ZnPt7(SO4)8 in P-1, #2 / HSE / calculated band gap E_g: 3.83 eV
Y20CrSi11 in Amm2, #38 / r²SCAN / crystal density: 4.45 g/cm^3 / energy above the lowest-energy combination of other phases: 36 meV/atom / atomization energy per atom: 4.97 eV atom⁻¹ / DOS at the Fermi level: 0.50 per eV per atom
IrZnIn(112) in Pnma, #62 / r²SCAN / work function Φ: 4.36 eV
SbTe2 in C2/m, (31-2) surface / r2SCAN+rVV10 / specific surface energy: 0.31 J m-2
SnGe2Si in I-42d, interstitial Co / the study of a defect (r2SCAN, against HSE06's band edges) / E_f(defect) at E_F = (E_V + E_C)/2 for the most favorable chemical potentials: 3.25 eV / midgap interstitial formation energy E_form relative to the elemental phase: 2.05 eV
Tl2SnSeS2(20-1) in C2/m, #12 / r²SCAN / specific surface energy: 0.17 J m-2
Ti8Ga4CN3 in P-3m1, #164 / r²SCAN / modulus of rigidity (G): 120 GPa / elastic modulus: 289 GPa
Ho5ZnIn4 in P4/mmm / r²SCAN / bulk modulus B_0: 66 GPa
Ruddlesden-Popper Ba2ZrO4 in I4/mmm, #139 / r2SCAN for the defects, against the other code's G0W0 band edges / p-type doping limit above the G0W0 VBM: 1.26 eV / n-type pinning energy below the G0W0 conduction band minimum: -0.26 eV
SrCuBi(10-12) in P63/mmc, #194 / RPBE / non-dissociative O2 adsorption energy with the RPBE functional: -2.59 eV
Ba6AgO2 in R-3 / r2SCAN+rVV10 / maximum local magnetic moment: 0.06 μ_B / saturation magnetization: 0.05 T / Fermi-level spin polarization magnitude: 53 %
Cs4ZnO3 in P21/c, #14 / r²SCAN / average volume per atom: 26.5 Å3/atom